Simulation summary

wurtzite-type ZnO with Mg substituting 50% of the cations in c-axis-oriented columns (stress-free, Zn24Mg24O48 cell) was studied in r²SCAN+rVV10 (remark: not checked against measurements), where its lattice parameter a equals 3.247 angstrom and its c-axis lattice parameter equals 5.133 angstrom.